{"compound": "ZnInF5", "space_group": "C2/c", "method": "PET-MAD-S 1.6 (machine-learned potential)", "Hill-averaged shear modulus GH [GPa]": 34.56, "Hill-averaged Young's modulus [GPa]": 92.95, "isotropic Poisson ratio (VRH)": 0.345, "polycrystalline longitudinal sound velocity [km s⁻¹]": 5.479, "polycrystalline transverse sound velocity [km s⁻¹]": 2.667, "θD from elastic constants [K]": 375.3}